Calculated properties

We ran LDA on a free-standing 2D crystal of Bi₂Sb₂S₃Te₃ and found that its EA is 5.25 eV.